DFT results

CaNiSb2 (P4/nmm) by rMS-RPBEl -> density of states within about 0.2 eV of the Fermi energy 0.472 states/eV per atom